{"compound": "otherwise clean Si₀.₅Ge₀.₅(001)(2×1) of an unrelaxed epilayer lattice-locked to silicon, −2.0% biaxial strain", "system": "reaction AlCl2* → AlCl* + Cl* (decomposition of an adsorbed fragment; the group's Cl moves to a surface Si atom that is two bonds from its site, and its Al atom bonds to a surface Si atom that is bonded to its site) at the two atoms of one dimer (Si-AlCl2 and Si-Cl), slab model with a 2.36 nm² lateral cell", "method": "HSE06-D3(BJ)//r2SCAN+rVV10", "remark": "not checked against measurements; one random arrangement of the alloy; the surface rearranged as it relaxed", "net energy change on reaction, ΔE [eV]": 0.11, "reaction energy for forming the product at the most favorable site found [eV]": -0.20}
{"compound": "surface reaction H₂(a) → 2 H(a) on ruthenium (101̄5) precovered with 2.4 ethylbenzene (PhEt) molecules per square nanometre", "system": "1.69 nm² cell, PhEt: ethylbenzene", "method": "RPBE//rev-vdW-DF2", "remark": "not checked against measurements; an adsorbed state may be short-lived; it may split as it lands", "reaction energy at infinite separation of the adsorbed species [eV]": -1.39}
{"compound": "bare Ir(111)", "system": "reaction SiMe3(NMe2) → SiMe3* + NMe2* (dissociative adsorption), 1.02 nm² cell", "method": "RPBE//r2SCAN+rVV10", "remark": "not checked against measurements", "reaction energy ΔE, separated reactants → product, at the most favorable site found [eV]": 0.50}
{"compound": "the reaction Ni(CH2CHCH2)* → Ni* + CH2CHCH2* on Si-terminated NiSi2(111) precovered with 7.8 Si per nm²", "system": "1.15 nm² cell", "method": "rev-vdW-DF2", "remark": "this method puts whole depositions too far uphill; the surface itself rearranges", "reaction energy at infinite separation of the adsorbed species [eV]": -0.34}
{"compound": "the reaction Ni(CH3N(CH2)CH2CH2N(CH3)CH3)Cl2* → NiCl2* + CH3N(CH2)CH2CH2N(CH3)CH3* on Al-terminated Ni2Al3(10-11)", "method": "rev-vdW-DF2", "remark": "this method puts whole depositions too far uphill", "reaction energy at infinite separation of the adsorbed species [eV]": -0.43}
{"compound": "reaction C2* → 2 C* on Al/Co-terminated CoAl(110) precovered with 3.3 I per nm²", "system": "slab area 0.91 × 10⁻¹⁴ cm² per cell", "method": "RPBE//rev-vdW-DF2", "remark": "not checked against measurements", "reaction energy at infinite separation of the adsorbed species [eV]": 0.08}
{"compound": "SiH₃I* dissociation to SiH₃* and I* on C54-phase TiSi₂(131) with mixed Si/Ti termination (indexed with a < b < c)", "method": "rev-vdW-DF2", "remark": "not checked against measurements", "reaction energy at infinite separation of the adsorbed species [eV]": -1.10}
{"compound": "bond-breaking step H₂O* → OH* + hydrogen adatom on molybdenum (110) with a preadsorbed N(CH₃)₂ density of 4.5 nm⁻²", "system": "slab area 1.12 × 10⁻¹⁴ cm² per cell", "method": "r2SCAN+rVV10//rev-vdW-DF2", "remark": "not checked against measurements", "reaction energy at infinite separation of the adsorbed species [eV]": -1.72}